Computed values

compound	space group	case	theory	magnetic moment [μB per atom]
CaFe3O4	#221	++− spin pattern	HSEsol	0.50